crystal  theory  remark  Δ_rH(298 K) [kJ/mol]
reaction of Ir(CH3O)F5 with CH3OH to form Ir(CH3O)2F4 and HF in the gas phase  PW6B95-D3(BJ)//ωB97X-D3(BJ)  the same calculation in ωB97M-V missed its lab check on transition metals' reaction enthalpies; strong spin-orbit coupling is left out  -58.5